First-principles data

rutile (TiO2), rhodium-on-titanium substitution, charge +2, spin 3/2, about C2 symmetry, nucleus: O with 3 Ti at 1.93 to 1.99 Å, 4.5 Å from the atom with the most spin, mean of 4 alike; r²SCAN on HSE06 geometries (remark: the ground state is unsure; the sign means little, as η is near 1); quadrupole coupling eQVzz/h of ¹⁷O 1.19 MHz
zircon-type ZrSiO4, missing oxygen atom, charge +1, spin 1/2, about Cs symmetry, nucleus: O with 1 Si at 1.61 Å and 2 Zr at 2.23 to 2.24 Å, 1.61 Å from the atom with the most spin; r²SCAN on HSE06 geometries (remark: this charge is never the stable one); quadrupole coupling eQVzz/h of ¹⁷O 3.35 MHz; net spin on the atom (in its Voronoi cell) 0.084 electrons